gaseous B(OH)3 (name: trihydroxyborane) was studied in r2SCAN-D4//ωB97X-D3(BJ) (remark: not checked against measurements), where its ionisation energy (vertical) equals 11.67 eV and its IP_ad equals 11.17 eV.

Within PBE0-D3(BJ)//ωB97X-D3(BJ), gaseous GaMe2(dmae) (name: (2-dimethylaminoethoxo)dimethylgallium) (remark: not checked against measurements) is found to have an ionisation energy (vertical) of 8.03 eV and an IP_ad of 7.79 eV.

Within B2GP-PLYP-D3(BJ)//ωB97X-D3(BJ), gaseous Y(OH) (name: hydroxoyttrium) (remark: not checked against measurements) is found to have an ionisation energy (vertical) of 6.13 eV and an IP_ad of 6.10 eV.

Within ωB97M-V//ωB97X-D3(BJ), gaseous Mo(NCMe) (name: (acetonitrile)molybdenum) (remark: not checked against measurements) is found to have an ionisation energy (vertical) of 6.96 eV and an adiabatic ionization potential with rearrangement of the cation of 5.40 eV.

Within B2GP-PLYP-D3(BJ)//ωB97X-D3(BJ), gaseous ReO2F2 (name: difluorodioxorhenium) (remark: not checked against measurements) is found to have an ionisation energy (vertical) of 9.81 eV, an IP_ad of 9.04 eV, an EA (vertical) of 1.91 eV, an electron affinity (adiabatic) of 2.61 eV and a vertical detachment energy of the anion of 3.46 eV.

gaseous Nb(NtBu) (name: (tert-butylimido)niobium) was studied in ωB97M-V//ωB97X-D3(BJ) (remark: not checked against measurements), where its ionisation energy (vertical) equals 6.27 eV, its IP_ad equals 6.26 eV, its EA (vertical) equals 0.88 eV, its electron affinity (adiabatic) equals 0.93 eV and its vertical detachment energy of the anion equals 0.93 eV.

Within r2SCAN-D4//ωB97X-D3(BJ), gaseous InFCl (name: chlorofluoroindium) (remark: not checked against measurements) is found to have an ionisation energy (vertical) of 9.60 eV, an IP_ad of 8.62 eV, an EA (vertical) of 2.60 eV, an electron affinity (adiabatic) of 3.13 eV and a vertical detachment energy of the anion of 3.47 eV.

Within PBE0-D3(BJ)//ωB97X-D3(BJ), gaseous GaF2(OH) (name: difluoro(hydroxo)gallium) (remark: not checked against measurements) is found to have an ionisation energy (vertical) of 12.73 eV, an IP_ad of 11.78 eV, an EA (vertical) of 0.45 eV, an electron affinity (adiabatic) of 1.40 eV and a vertical detachment energy of the anion of 2.74 eV.